Computed values

[r2SCAN+U+rVV10] Mo2OF8 (C2/m): percentage lattice strain Δa/a at 1% volume dilatation = 0.68, axial strain εb (%) at a volume strain of 1% = 0.35, percent expansion of the c axis for 1% volume expansion = -0.04
[DFT-r2SCAN] MnCo₄Ga₅ (P4/mmm, #123): percentage lattice strain Δa/a at 1% volume dilatation = 0.35, percent expansion of the c axis for 1% volume expansion = 0.31